First-principles data

r²SCAN+rVV10//rev-vdW-DF2 predicts that CH3F/MoSi2(10-11) (hexagonal phase, Si termination) (remark: the same calculation in rev-vdW-DF2 missed its lab check) has a binding energy to the surface (negative if bound) of -0.26 eV and a formation energy taking CH4(g), HF(g) and H2(g) as reference states of 0.94 eV. hybrid DFT (HSE06) gives a vacancy–Hf defect pair (V_O–Hf_Si) in alpha-quartz SiO2 (charge -1, spin 1/2, about C1 symmetry, nucleus: O with 2 Si at 1.59 to 1.68 Å, 3.82 Å from the atom with the most spin) (remark: a lower, rearranged state exists) an oxygen-17 hyperfine interaction tensor eigenvalue closest to zero of -22.9 MHz, a ¹⁷O HFC principal value Aii (second largest in magnitude) of -23.6 MHz, a largest-magnitude principal value of the ¹⁷O hyperfine tensor of -29.9 MHz and a core spin-polarisation contribution to A_iso(¹⁷O) of 1.03 MHz. DFT (r2SCAN) gives a P–C defect pair (P_Si–C_N) in β-Si3N4 [P63/m] (lowest formation energy configuration for each q) (remark: the supercell may bias an open shell's anisotropy; not checked against measurements) a change in formation energy per unit tensile biaxial strain in the (001) plane for charge state +1 with the Fermi level at the valence band maximum of -119 meV/%, a dE_f/dε for uniaxial stress ∥ [100] (ε > 0 in tension, q = +1, EF = E_VBM, min. over orientations) of -49 meV/% and a max ∂E_form/∂ε for [100] uniaxial stress, tension positive, maximum taken over orientations, charge state q = +1, εF = VBM of -27 meV/%. optB88-vdW//r²SCAN+rVV10 predicts that tetrakis(dimethylamido)hafnium adsorbed on a full inhibitor layer of butanethiol (bound by BuSH → C4H9S* + ½ H2; 6.1 per nm²), less one molecule per cell, on clean copper (111) surface (1.48 nm² surface unit cell) (remark: not checked against measurements) has a molecular adsorption energy, E(surface + molecule) − E(surface) − E(molecule) of -0.94 eV. DFT (LDA) gives antipolar orthorhombic Pbca Hf0.25Zr0.75O2 with 3.12% uncompensated O vacancies on the O sites (no applied stress, one SQS realization with cell contents Zr24Hf8O62) (remark: not checked against measurements) a relative energy (polar Pca2_1 phase = 0) of -17.1 meV per formula unit. ωB97M-V//ωB97X-D3(BJ) gives the gas-phase reaction HfCp2Cl2 + cyclo[NHSiH2NHSiH2] → Hf(NHSiH2NHSiH2Cl)Cp2Cl (second reactant: a molecular model of a silazane ring of two Si; surface modeled: silicon nitride) a transmission coefficient κ (Eckart tunneling, highest TS, 100 °C) of 1, a transmission coefficient κ (Eckart tunneling, highest TS, 200 °C) of 1, a transmission coefficient κ (Eckart tunneling, highest TS, 300 °C) of 1 and a transmission coefficient κ (Eckart tunneling, highest TS, 400 °C) of 1. HSE06 at r²SCAN's lattice gives an O–H defect pair (O_i–H_i) in zincblende Si0.5Ge0.5 [F-43m] (an ordered alloy, charge +1, C1 symmetry, local vibrational mode: the 2nd highest of 5 found about its light atoms, a bend or wag of H across its bond to O) (remark: further local modes may be missing) an ω_harm (64-site cell, 1 k-point) of 1135 cm-1. r²SCAN ΔSCF gives a H–La defect pair (H_i–La_Al) in sapphire (Al2O3) (charge -1, atom: Al with 1 H at 1.70 Å and 6 O at 1.85 to 2.20 Å, 1.7 Å from the defect) (remark: such values missed their lab check, which had only other elements) a ΔBE(Al 2p) vs. defect-free bulk of -0.55 eV, an initial-state component of the aluminum 2p XPS chemical shift, referenced to the defect-free host of -0.34 eV and a final-state relaxation contribution to the Al 2p BE shift from the perfect-lattice value of -0.21 eV. r²SCAN-D4//ωB97X-D3(BJ) predicts that an intermediate of the gas-phase ligand exchange Nb(CH3O)5 + Al(CH3)3 → Nb(CH3O)4(CH3) + Al(CH3O)(CH3)2 (singlet, with both the old and the new bonds) (remark: not checked against measurements) has an enthalpy at 298 K with respect to the infinitely separated reactants of -121.8 kJ mol⁻¹. r²SCAN on r²SCAN+rVV10 geometries gives a C atom (bonded to 2 H, C and Ru, and to Ru of the surface) of intact adsorbed (2,4-dimethylpentadienyl)(ethylcyclopentadienyl)ruthenium on O(2×2)/Ru(0001) surface with hcp-site O at 1/4 ML coverage (at a coverage of 0.99/nm²) a ground-state Bader charge of C of -0.30 e, a Bader charge on C in the core-hole state, including the charge of the hole of -1.22 e and a change in adsorbate Bader electron population from the ground state to the core-hole state (overestimates electron transfer) of 0.60. r²SCAN ΔSCF gives a Zn atom (neighbours O at 2.02, 2.07, 2.08, 2.13, 2.19 and 2.33 Å; nearest metal Ga at 2.87 Å) in amorphous multicomponent oxide with In, Ga and Zn cations in a mole ratio of 1:3:2 (defect-free quenched configuration #2) (remark: not checked against measurements; a learned potential made the glass) a Zn 2p BE shift vs. mean Zn BE of the defect-free film of -0.44 eV. scalar-relativistic Hartree-Fock gives an isolated system of one neutral oxygen atom and one neutral tungsten atom (lowest state found, head-on (180° c.m. scattering), c.m. energies) (remark: not checked against measurements; lacks spin-orbit coupling, which matters here) a closest-approach distance at 1 eV of 1.403 Å, a closest-approach distance at 3 eV of 1.349 Å, a closest-approach distance at 10 eV of 1.236 Å, a closest-approach distance at 30 eV of 1.079 Å and a closest-approach distance at 100 eV of 0.870 Å. hybrid DFT (HSE06) gives H_i in a-In-Ga-O (In:Ga = 3:1) (average for 8 sites where 2 In and 1 Ga surround the hydroxyl oxygen, Fermi energy at the conduction band edge, chemical potential set by ½H2) (remark: a learned potential made the glass; not checked against measurements) a charged-state formation energy (q = +1) of -0.85 eV. r²SCAN+rVV10 predicts that a SrTiO3-based perovskite alloy with 1 Al on the Ti sublattice and 1 F on the O sublattice per 4 formula units (most stable configuration found, fully relaxed, P4 symmetry, pseudocubic a ≤ b ≤ c) (remark: this method missed its lab check; the cell is polar, so this may be a frozen ferroelectric's response; omits the quantum motion that keeps real SrTiO3 non-polar) has a soft-mode frequency (E ∥ a) of 108 cm-1, a soft-mode frequency along the b axis of 108 cm-1, a soft-mode frequency (E ∥ c) of 81 cm-1, a ratio of the soft-mode dielectric strength to the ionic permittivity along a of 0.46, a fraction of the b-axis ionic permittivity due to the soft mode of 0.46 and a proportion of the ionic dielectric response along c arising from the soft phonon of 0.19. r²SCAN+rVV10 predicts that RuCp2 adsorbed on TiN(111), with a full layer of O in the places of the next N, and H on one O in three (molecular adsorption, coverage 1.08 nm⁻²) (remark: an idealized termination) has a net QTAIM charge of the adsorbate of 0.04 e and a change in surface work function due to the adsorbate of -0.08 eV. r²SCAN+rVV10//rev-vdW-DF2 gives the reaction Ni(dmap)2* + H* → Ni(dmap)* + Hdmap* on Ni(111) (Hdmap: 1-dimethylamino-2-propanol, dmap: 1-dimethylamino-2-propoxide) (remark: the same calculation in rev-vdW-DF2 missed its lab check; the saddle is only one stage's, and another may be higher; DFT didn't follow the whole path) an Ea relative to separately adsorbed reactants of 1.14 eV. optB88-vdW//rev-vdW-DF2 predicts that H atom transfer from adsorbed CH2NH2 to the Al-terminated Al3Ti(110) surface, leaving CH2NH* (remark: the same calculation in rev-vdW-DF2 missed its lab check) has an activation energy from the adsorbed reactant of 1.04 eV. ωB97M-V//PBE0-D3(BJ) predicts that the gas-phase reaction W(CO)5(PEt3) → W(CO)4(PEt3) + CO (remark: this method missed its lab check) has a bond dissociation enthalpy at 298 K of 181.4 kJ mol⁻¹, a ΔGr at 298 K and 1 bar of 134 kJ mol⁻¹, a ΔGr at 500 K and 1 bar of 100 kJ mol⁻¹ and a ΔGr at 700 K and 1 bar of 68 kJ mol⁻¹. a collision-limit estimate on PBE0-D3(BJ) predicts that the gas-phase reaction ZrEt4 → ZrEt3 + Et (remark: not checked against measurements) has a log10 of an upper bound on the high-pressure rate constant in s⁻¹ at 200 °C of -11.0, a log10 of an upper bound on the high-pressure rate constant in s⁻¹ at 300 °C of -5.6 and a log10 of an upper bound on the high-pressure rate constant in s⁻¹ at 400 °C of -1.9. ωB97M-V without VV10//ωB97X-D3(BJ) gives gaseous SrCp2 (name: bis(cyclopentadienyl)strontium) (remark: not checked against measurements) an electronic contribution to the mean static polarizability of 20.6 Å^3. r²SCAN+rVV10 gives the reaction Zr* + 4 F* + 3 Al(CH3)3(g) → ZrF(CH3)3(g) + 3 AlF(CH3)2(g) at the added Zr atom (originally bonded to 6 F) on β-ZrF4(100) slab with one ZrF4 unit added (surface unit cell of 1.54 nm²) (remark: this method missed its lab check on which materials etch) an energy change of the overall reaction per etched atom of 2.96 eV. ωB97M-V//ωB97X-D3(BJ) predicts that gas-phase negative ion formation via e⁻ + As(O)H → AsH⁻ + O (remark: not checked against measurements) has a 0 K thermochemical threshold energy of 3.51 eV. harmonic transition-state theory on optB88-vdW//rev-vdW-DF2 predicts that the elementary step CCCC_ad → 2 C2_ad on Si-terminated NbSi2(10-12) (remark: the same calculation in rev-vdW-DF2 missed its lab check on barriers) has a log10 of the forward rate coefficient in s⁻¹ at 200 °C of -0.2, a log10 of the forward rate coefficient in s⁻¹ at 300 °C of 2.3, a log10 of the forward rate coefficient in s⁻¹ at 400 °C of 4.0 and a log10 kb (s⁻¹ per site, unit coverages) at 300 °C of 9.4. PBE0-D3(BJ)//ωB97X-D3(BJ) predicts that the gas-phase silylation Ni(tmeda)Cl2 + Si2H6 → Ni(tmeda)(SiH3)Cl + SiH3Cl (tmeda: tetramethylethylenediamine) (remark: not checked against measurements) has a ΔH‡ (298 K, triplet path, vs. separated reactants) of 102.1 kJ mol⁻¹.